{"compound": "otherwise H-terminated 4H-SiC(11-20)", "system": "reaction SiH3CH3(g) → SiH2CH3* + H* (dissociative adsorption; SiH2CH3 goes to the C atom and H to the Si atom) at two bonded surface atoms (bare Si and bare C), 1.07 nm² cell", "method": "r2SCAN+rVV10", "saddle-point distance R(Si···C) of the bond formed in the reaction [Å]": 2.77, "saddle-point distance R(H···Si) of the bond formed in the reaction [Å]": 1.68, "TS bond length of the scissile Si-H bond [Å]": 1.63}